Crystal	Symmetry	Case	Functional	Remark	Phonon-scattering resonance frequency f_res [THz]
zinc-blende silicon carbide	-	tantalum dopant on a silicon site, charge +1	r²SCAN + T-matrix	not checked against measurements; the defect's scattering is probably a little low; a weak resonance can come from the cell's size	3.9
α-alumina	-	gadolinium dopant on an aluminum site, neutral	r²SCAN + T-matrix	not checked against measurements	3.0
cubic indium phosphide	#216	interstitial nickel, neutral	r²SCAN + T-matrix	not checked against measurements	1.3
wurtzite aluminum nitride	-	interstitial carbon, charge +2	HSE06 (partly with r²SCAN force constants) + T-matrix	not checked against measurements; the defect's scattering is probably a little low; a weak resonance can come from the cell's size; from a small supercell, whose images affect the defect strongly; rough, as a distortion around the defect is nearly unstable	3.0
diamond-cubic Ge	Fd-3m	Ta on Ge's site, charge -1, 2 unpaired electrons	PBEsol (partly with r²SCAN force constants) + T-matrix	not checked against measurements; leaves out scattering by the defect's spin or reorientation; from a small supercell, whose images affect the defect strongly; the host's gap nearly or wholly closes in this functional; sensitive to a small gap between the defect's levels	1.5
c-boron nitride	-	aluminum dopant on a boron site, neutral	HSE06 (partly with r²SCAN force constants) + T-matrix	not checked against measurements	11
indium gallium zinc oxide	#160	lanthanum dopant on an indium site, ordered model, neutral	HSE06 (partly with r²SCAN force constants) + T-matrix	not checked against measurements; the real, disordered material conducts heat much less well	1.8
wurtzite BeO	P63mc	Sb on Be's site, charge +1	HSE06 (partly with r²SCAN force constants) + T-matrix	not checked against measurements; the defect's scattering is probably a little low; a weak resonance can come from the cell's size	1.9
diamond (carbon)	-	interstitial fluorine, charge +1	r²SCAN + T-matrix	not checked against measurements; rough, as an atom is too loosely held to be harmonic	1.9
zinc-blende GaP	F-43m	Hf on Ga's site, charge +1	PBEsol (partly with r²SCAN force constants) + T-matrix	not checked against measurements; the defect's scattering is probably a little low; a weak resonance can come from the cell's size; from a small supercell, whose images affect the defect strongly	1.8
wurtzite gallium nitride	#186	gold dopant on a gallium site, charge +1, 3 unpaired electrons	HSE06 (partly with r²SCAN force constants) + T-matrix	not checked against measurements; the defect's scattering is probably a little low; a weak resonance can come from the cell's size; leaves out scattering by the defect's spin or reorientation; from a small supercell, whose images affect the defect strongly	2.4
zinc-blende AlAs	F-43m	interstitial H, charge +1	PBEsol (partly with r²SCAN force constants) + T-matrix	not checked against measurements; the defect's scattering is probably a little low; a weak resonance can come from the cell's size; rough, as an atom is too loosely held to be harmonic	0.60
zinc-blende Ge0.5Si0.5	-	zinc dopant on a silicon site, ordered model, charge -2	HSE06 (partly with r²SCAN force constants) + T-matrix	not checked against measurements; the real, disordered material conducts heat much less well	2.3
wurtzite ZnO	P63mc	Au on Zn's site, charge -1, Au relaxed off the site	PBEsol (partly with r²SCAN force constants) + T-matrix	not checked against measurements; the defect's scattering is probably a little low; a weak resonance can come from the cell's size	1.5
diamond cubic Si	Fd-3m	interstitial Cr, charge +1, 5 unpaired electrons	HSE06 (partly with r²SCAN force constants) + T-matrix	not checked against measurements; leaves out scattering by the defect's spin or reorientation	3.2
cubic boron arsenide	#216	hafnium dopant on a boron site, charge +1, Hf relaxed off the site	PBEsol (partly with r²SCAN force constants) + T-matrix	not checked against measurements; from a small supercell, whose images affect the defect strongly	2.3
beta-Si3N4	P63/m	As on Si's site, charge -1, As relaxed off the site, like an interstitial beside a vacancy	HSE06 (partly with r²SCAN force constants) + T-matrix	not checked against measurements; the defect's scattering is probably a little low; a weak resonance can come from the cell's size; this method makes the pure crystal's conductivity far too high	4.4
zinc-blende BP	F-43m	Al on B's site, neutral	HSE06 (partly with r²SCAN force constants) + T-matrix	not checked against measurements	6.0
zinc-blende gallium arsenide	#216	V_Ga, charge -3	PBEsol (partly with r²SCAN force constants) + T-matrix	not checked against measurements; the defect's scattering is probably a little low; a weak resonance can come from the cell's size; the change in the bonds probably reaches beyond the atoms calculated; from a small supercell, whose images affect the defect strongly; a lower structure may have been missed; this charge state may not be the stable one	3.3
zinc-blende indium arsenide	-	fluorine dopant on an arsenic site, charge +2, F relaxed off the site	PBEsol (partly with r²SCAN force constants) + T-matrix	not checked against measurements; the defect's scattering is probably a little low; a weak resonance can come from the cell's size; the host's gap nearly or wholly closes in this functional; rough, as a distortion around the defect is nearly unstable	2.2
rock-salt magnesium oxide	-	gold dopant on a magnesium site, charge +1, 2 unpaired electrons	PBEsol (partly with r²SCAN force constants) + T-matrix	not checked against measurements; the defect's scattering is probably a little low; a weak resonance can come from the cell's size; leaves out scattering by the defect's spin or reorientation	3.4